Formula & System & Functional & Remark & Result \\
\hline
amorphous mixed oxide of indium, gallium and zinc in the atomic proportions 2:3:1 & O atom (neighbours Ga at 1.86 Å (which has 4 O), Ga at 1.91 Å (4 O), In at 2.13 Å (5 O)), no defects, quench no. 7, restructured to lower energy, spectral broadening 1 eV, energy calibration based on the experimental peak position of ZnO & r2SCAN with a full core hole & not checked against measurements; a learned potential made the glass & O K-edge absorption intensity at the top of peak 1 of 4 (as a cross section) 1.30 Mb; maximum cross-section σ_max of O K-edge absorption peak 2 of 4 1.11 Mb; O K-edge absorption cross section at the 3rd of 4 peaks 0.37 Mb; maximum cross-section of the 4th of 4 peaks in the O K-edge absorption spectrum 0.40 Mb \\
amorphous Ga-Zn oxide (Ga:Zn = 5:1) & O atom (neighbours Ga at 1.82 Å (which has 4 O), Zn at 1.95 Å (4 O), Ga at 2.01 Å (4 O); 2.88 Å from the defect) at an O vacancy (charge 0; the missing O was bonded to 3 Ga; nearest metals Ga at 1.5 Å, Ga at 1.5 Å, Ga at 2.0 Å, Ga at 3.2 Å and Zn at 3.3 Å), 1 eV broadening, energy scale calibrated to ZnO's measured peak & r2SCAN with half a core hole & not checked against measurements; a learned potential made the glass & O K-edge absorption intensity at the top of peak 1 of 2 (as a cross section) 1.36 Mb; maximum cross-section σ_max of O K-edge absorption peak 2 of 2 0.91 Mb \\